r2SCAN+rVV10 run on V₂Se₃S in P6̄m2, hexagonal finished: vanadium 3d occupation number per atom = 3.8, vanadium 3d band centre (filled states only, Fermi level at zero) = -2.22 eV, selenium 4p occupation number per atom = 4.4, selenium 4p band centre (filled states only, Fermi level at zero) = -2.92 eV, sulfur 3p occupation number per atom = 4.4, sulfur 3p band centre (filled states only, Fermi level at zero) = -3.33 eV
r2SCAN+U run on BaFe₂O(BO₃)₂ in R32, rhombohedral finished: atomic volume = 16.2 Å³/atom
r2SCAN meta-GGA run on Na₂CaHgF₆ in R3, rhombohedral finished: ΔE_f = -2.90 eV per atom
r2SCAN+rVV10 run on C₁₄H₃₂MgN₁₀O₁₆ in P1̄, triclinic finished: Mg-site V_zz = -0.43 ×10²¹ V/m², electric field gradient asymmetry η at the magnesium nucleus = 0.87, magnitude of the Mg quadrupole coupling constant = 2.09 MHz, highest Mg NQR frequency = 0.565 MHz